DFT results

| crystal | space group | system | method | computed min. direct gap [eV] | experiment |
|---|---|---|---|---|---|
| 2H-aluminum nitride | - | (0001) plane strained biaxially by +2%, remaining dimensions unchanged | GW (G0W0@PBE) | 5.255 | unstrained AlN (2H, P63mc): band gap 6.2 eV (direct) |
| Si<sub>3</sub>Sn | P-4m2, No. 115 | +1.5% isotropic strain within the (001) plane | HSE | 1.052 | - |